Calculated properties

Compound, Symmetry, Case, Theory, Remark, Result
Ru, #194, "decohesion at a (0001) layer of gold atoms substituting for ruthenium, Au areal density 3.95 nm⁻², i.e. 1 per 4 in-plane primitive cells, uncharged cell, interlayer spacing 2.13 Å at the cut", r²SCAN, not checked against measurements, relaxed work of separation (both faces together) 4.64 J/m²
Cd, #194, "brittle cleavage parallel to the (10-10) crystallographic plane, cleaved between atomic layers spaced 1.71 Å apart", r2SCAN+rVV10 on r2SCAN geometries, not checked against measurements; may depend on the slab's thickness, "relaxed work of separation (both faces together, in the 1×1 cell) 1.63 J/m²"
Sb, #166, "brittle cleavage parallel to the (01-12) crystallographic plane, A7 crystal structure, cut where the interlayer distance is 2.92 Å", PBEsol on rescaled r2SCAN geometries, not checked against measurements; may depend on the slab's thickness, "relaxed work of separation (both faces together, in the 1×1 cell) 0.720 J/m²"
Pt2 Si1, #139, "brittle cleavage parallel to the (110) crystallographic plane, 5.58 Å × 5.96 Å simulation cell, separated along a stepped cut", r2SCAN+rVV10 on r2SCAN geometries, not checked against measurements, "relaxed work of separation (both faces together, for the lowest structure found in r2SCAN) 4.11 J/m²"
PtSi, Pnma, "cleavage on the (101) plane, MnP-type structure, axes b < a < c, cut between atomic planes 0.78 Å apart, with Si outermost on both sides", r²SCAN, "not checked against measurements; in r2SCAN the structure is unstable, or nearly so, even before it's strained", "relaxed work of separation (both faces together, in the 1×1 cell) 2.77 J/m²; rigid work of separation (both faces together, unrelaxed) 3.26 J/m²; peak traction (in rigid separation) 27.8 GPa; opening at the peak traction 0.55 Å; rigid work of separation per broken bond 0.50 eV"
Ir, Fm-3m, "cleavage through a sheet of Mg on Ir sites in the (111) plane, 3.91 Mg per nm² or 1 per 4 primitive cells of the plane, neutral cell, cut between atomic planes 2.22 Å apart", PBEsol on rescaled r2SCAN geometries, not checked against measurements, relaxed work of separation (both faces together) 5.06 J/m²
Ga1 In1 O4 Zn1, #160, "brittle cleavage parallel to the (0001) crystallographic plane, cation-ordered R3m, 1.96 Å plane separation at the cut, O outermost on one face and Ga with O on the other", r²SCAN, not checked against measurements; a lower structure may be missing; may depend on the slab's thickness, "relaxed work of separation (both faces together, in the 1×1 cell) 3.41 J/m²"
Mo, Im-3m, "cleavage on the (210) plane, cut between atomic planes 0.70 Å apart", PBEsol on rescaled r2SCAN geometries, not checked against measurements; may be of another magnetic state, "relaxed work of separation (both faces together, in the 1×1 cell) 6.94 J/m²; rigid work of separation (both faces together, unrelaxed) 7.45 J/m²; peak traction (in rigid separation, estimated at r2SCAN's peak opening) 41.4 GPa"
B2 Zr1, #191, "brittle cleavage parallel to the (11-20) crystallographic plane, AlB2 prototype, cleaved along a stepped path in a 5.49 Å by 7.10 Å cell", RPBE on rescaled r2SCAN geometries, not checked against measurements, "relaxed work of separation (both faces together, for the lowest structure found in r2SCAN) 6.01 J/m²"
Al1 N1, #216, "brittle cleavage parallel to the (100) crystallographic plane, 6.18 Å × 6.18 Å simulation cell, separated along a stepped cut", r²SCAN, not checked against measurements; may depend on the slab's thickness, "relaxed work of separation (both faces together, for the lowest structure found in r2SCAN) 7.96 J/m²"
FeNi, P4/mmm, "cleavage on the (001) plane, L10 structure, cut between atomic planes 1.77 Å apart, with Ni outermost on one side and Fe on the other", r2SCAN+rVV10 on rescaled PBEsol geometries, not checked against measurements, "relaxed work of separation (both faces together, in the 1×1 cell) 5.96 J/m²; rigid work of separation (both faces together, unrelaxed) 6.02 J/m²; peak traction (in rigid separation, estimated at PBEsol's peak opening) 37.5 GPa"
Hf1 O2, #14, "brittle cleavage parallel to the (101) crystallographic plane, isostructural with baddeleyite, a < b < c, beta = 100 deg, cleavage plane between adjacent O layers 1.10 Å apart in the bulk", PBEsol on rescaled r2SCAN geometries, not checked against measurements, "relaxed work of separation (both faces together, in the 1×1 cell) 3.52 J/m²; rigid work of separation (both faces together, unrelaxed) 5.19 J/m²; peak traction (in rigid separation, estimated at r2SCAN's peak opening) 36.9 GPa"